DFT results

| Compound | System | Method | Remark | Total energy relative to the perovskite end members (0.875 BaTiO3 + 0.125 LaScO3) [meV per formula unit] |
|---|---|---|---|---|
| perovskite BaTiO3 with 1 La for Ba and 1 Sc for Ti in 8 formula units | one quasi-random cell, stress-free | DFT (PBEsol) | not checked against measurements | -0.6 |